First-principles data

| formula | symmetry | system | method | remark | result |
|---|---|---|---|---|---|
| cubic Si (silicon) | Fd-3m, no. 227 | Mg interstitial at the 30° Shockley partial dislocation, Burgers vector 1/6⟨112⟩, line along ⟨110⟩, glide plane (111), core structure: glide set, with its core atoms paired along the line, one defect per 15.4 Å of line | r²SCAN | this method missed its lab check | segregation energy to the dislocation with EF at VBM + 0.14 eV, sign chosen so that positive means attraction 0.98 eV; segregation energy to the dislocation with EF at VBM + 0.73 eV, sign chosen so that positive means attraction 1.36 eV |
| isolated neutral Na–Rh atom pair | - | lowest state found, E(AB) − E(A) − E(B) | scalar-relativistic r²SCAN | not checked against measurements | potential energy of interaction with the atoms 1.1 Å apart 51.27 eV; potential energy of interaction with the atoms 1.2 Å apart 32.15 eV; potential energy of interaction with the atoms 1.3 Å apart 20.16 eV; potential energy of interaction with the atoms 1.4 Å apart 12.76 eV; potential energy of interaction with the atoms 1.5 Å apart 8.216 eV; potential energy of interaction with the atoms 1.6 Å apart 5.392 eV |
| ZnEt2 adsorbed on aminated monoclinic HfO2(001), with 3.8 bridging NH2 and 3.8 bridging OH per nm² | - | molecular adsorbate, areal density 0.95 nm⁻² | ωB97M-V//r²SCAN+rVV10 | not checked against measurements; the surface is metastable, as it has a lower form | E_ads (negative for stable adsorption) -1.17 eV |
| amorphous Al2O3 with 7.2 OH per nm² | - | reaction O-H* + MoO2Cl2 → O-MoO2Cl* + HCl at a full inhibitor layer of (dimethylamino)trimethylsilane (bound by SiMe3(NMe2) + H* → SiC3H9* + C2H7N; 2.7 per nm²), 1.11 nm² cell | r²SCAN+rVV10 | one patch of a glass that a learned potential made; the slab has a lower form | QTAIM charge of the reacting O atom at the transition state -1.26 e; QTAIM charge of the reacting H atom at the transition state 0.50 e; QTAIM charge of the reacting Mo atom at the transition state 2.57 e; QTAIM charge of the reacting Cl atom at the transition state -0.57 e |
| amorphous In-Ga-Zn oxide (In:Ga:Zn = 2:1:1) | - | O atom (neighbours Ga at 1.91 Å (which has 5 O), Zn at 1.97 Å (4 O), In at 2.17 Å (6 O), Zn at 2.34 Å (5 O); 2.36 Å from the defect) at interstitial H (charge 0; as H on metal; nearest metals Ga at 1.9 Å, Zn at 2.6 Å, Ga at 2.7 Å, Ga at 2.8 Å and In at 2.9 Å) | LAK on r²SCAN geometries | a learned potential made the glass; this form is never the stable one in HSE06 | site-projected s spin magnetisation (PAW sphere) 0.004 electrons; p-electron spin moment of the atom within its PAW sphere 0.157 electrons |
| distorted cubic TaN(100) without adsorbates | - | C atom (bonded to H and 2 C, and to Ta of the surface; C-C 1.49 Å, C-surface Ta 2.32 Å) of intact adsorbed pyridine, coverage 0.65 × 10¹⁴ cm⁻² | RPBE ΔSCF on r²SCAN+rVV10 geometries | not checked against measurements; the thin slab distorts; the surface is metastable, as it has a lower form; the slab is probably too thin, so it may be 0.4 eV off | core-level C 1s binding-energy shift (relative to C bonded to H and 2 C in gaseous pyridine, 1.39 and 1.39 Å from its heavy neighbours, after adding the adsorbate-free surface's work function) -3.45 eV |
| bimolecular gas-phase exchange TaF5 + Al(CH3)3 → Ta(CH3)F4 + Al(CH3)2F | - | - | PW6B95-D3(BJ)//ωB97X-D3(BJ) | not checked against measurements | enthalpy of the singlet transition state for step 2 of 2 relative to the separated reactants at 298 K -82.5 kJ mol⁻¹ |
| a-In–Ga–Zn–O with cation ratio In:Ga:Zn = 1:2:1 | - | O atom (bonded to 1 In, 1 Ga and 1 Zn; to 1 In, 1 Ga and 2 Zn without the defect; 3.55 Å from the defect) at interstitial H (charge +1; as a hydroxyl; nearest metals Ga at 2.4 Å, Ga at 2.4 Å, Zn at 2.4 Å, Ga at 2.7 Å and Zn at 2.8 Å) | r²SCAN | not checked against measurements; a learned potential made the glass; without the cell's charged background, about 0.2 eV higher per unit of positive charge; with the core hole its sign may differ | initial-state O 1s core-level binding energy shift relative to the O average in the defect-free film -0.28 eV; initial-state O 1s core-level binding energy shift relative to the same atom in the defect-free structure -0.26 eV |